ordered In0.25Al0.75P (P-43m), Hf_Al defect, ordered alloy | r²SCAN with HSE06 band edges + a polaron self-interaction correction (remark: such peaks were too low in GaN; this method missed its lab check on levels) | emission peak energy for radiative hole capture in charge state 0: 1.71 eV